{"formula": "AlIn3P3Sb", "sg": "Amm2, no. 38", "case": "neutral Al vacancy, 32 atoms/cell", "xc": "PBE", "mean radial displacement of the defect's first coordination shell (positive outward) [angstrom]": -0.273, "maximum atomic displacement in the host lattice [angstrom]": 0.399}
{"formula": "AgHF2", "sg": "R-3m, no. 166", "case": "neutral Ag vacancy, 52 atoms/cell", "xc": "PBE", "mean radial displacement of the defect's first coordination shell (positive outward) [angstrom]": 0.366, "maximum atomic displacement in the host lattice [angstrom]": 0.384}
{"formula": "Pt3Ga7", "sg": "Im-3m", "case": "neutral Pt vacancy, 40-atom cell", "xc": "PBEsol", "mean radial displacement of the defect's first coordination shell (positive outward) [angstrom]": -0.105, "maximum atomic displacement in the host lattice [angstrom]": 0.146}
{"formula": "SnSiC2", "sg": "P6_3mc, no. 186", "case": "neutral Si antisite on the Sn site, 32 atoms/cell", "xc": "PBE", "mean radial displacement of the defect's first coordination shell (positive outward) [angstrom]": -0.193, "maximum atomic displacement in the host lattice [angstrom]": 0.223}
{"formula": "Y4AsO4Cl", "sg": "P2/m, no. 10", "case": "neutral O vacancy (site 2 of 2), 30 atoms/cell", "xc": "PBE", "mean radial displacement of the defect's first coordination shell (positive outward) [angstrom]": 0.053, "maximum atomic displacement in the host lattice [angstrom]": 0.077}
{"formula": "t-Se", "case": "neutral Se vacancy, 27 atoms/cell", "xc": "PBE+D3(BJ)", "mean radial displacement of the defect's first coordination shell (positive outward) [angstrom]": -0.233, "maximum atomic displacement in the host lattice [angstrom]": 0.256}
{"formula": "HgCd3S4", "sg": "P3m1, no. 156", "case": "neutral Cd vacancy (site 2 of 3), 32 atoms/cell", "xc": "PBEsol", "mean radial displacement of the defect's first coordination shell (positive outward) [angstrom]": -0.105, "maximum atomic displacement in the host lattice [angstrom]": 0.169}
{"formula": "PbBaS2O8", "sg": "Pmc2_1, no. 26", "case": "neutral Pb antisite on the S site (site 1 of 2), 24 atoms/cell", "xc": "PBE", "remark": "doubtful: the cell, or its vacuum, may be too small for this result", "mean radial displacement of the defect's first coordination shell (positive outward) [angstrom]": 0.578, "maximum atomic displacement in the host lattice [angstrom]": 0.865}
{"formula": "Sn2GeSi5", "sg": "Cm", "case": "neutral Sn vacancy (next to 1 Ge, 2 Si and 1 Sn), 32-atom cell", "xc": "PBE", "mean radial displacement of the defect's first coordination shell (positive outward) [angstrom]": -0.502, "maximum atomic displacement in the host lattice [angstrom]": 1.198}
{"formula": "Ta2O5", "sg": "Cmmm, no. 65", "case": "neutral O vacancy (site 1 of 3), -1% biaxial strain in the (001) plane, 28-atom supercell", "xc": "PBEsol", "mean radial displacement of the defect's first coordination shell (positive outward) [angstrom]": 0.060, "maximum atomic displacement in the host lattice [angstrom]": 0.253}
{"formula": "LiH2OBr", "sg": "Cmcm, no. 63", "case": "neutral Li vacancy (2-fold site), 40 atoms/cell", "xc": "PBEsol", "mean radial displacement of the defect's first coordination shell (positive outward) [angstrom]": 0.195, "maximum atomic displacement in the host lattice [angstrom]": 0.212}
{"formula": "MoW2S6", "sg": "Cm, no. 8", "case": "neutral W vacancy (site 1 of 2), 27 atoms/cell", "xc": "PBE+D3(BJ)", "mean radial displacement of the defect's first coordination shell (positive outward) [angstrom]": -0.008, "maximum atomic displacement in the host lattice [angstrom]": 0.077}
{"formula": "Sb2SeTe2", "sg": "R3m, no. 160", "case": "neutral Sb antisite on the Te site (3-fold site), 35 atoms/cell", "xc": "PBE+D3(BJ)", "mean radial displacement of the defect's first coordination shell (positive outward) [angstrom]": -0.144, "maximum atomic displacement in the host lattice [angstrom]": 0.161}
{"formula": "beta-GaS", "sg": "P6_3/mmc, no. 194", "case": "neutral Ga vacancy, +1% biaxial strain in the (0001) plane, 32-atom supercell", "xc": "PBE+D3(BJ)", "mean radial displacement of the defect's first coordination shell (positive outward) [angstrom]": 0.025, "maximum atomic displacement in the host lattice [angstrom]": 0.894}
{"formula": "Ag3Sb", "sg": "Pmm2, no. 25", "case": "neutral Ag vacancy (site 3 of 3), 32 atoms/cell", "xc": "PBE", "mean radial displacement of the defect's first coordination shell (positive outward) [angstrom]": -0.018, "maximum atomic displacement in the host lattice [angstrom]": 0.165}
{"formula": "AlB2N3", "sg": "Cm, no. 8", "case": "neutral Al antisite on the B site, 36 atoms/cell", "xc": "rev-vdW-DF2", "mean radial displacement of the defect's first coordination shell (positive outward) [angstrom]": 0.196, "maximum atomic displacement in the host lattice [angstrom]": 0.343}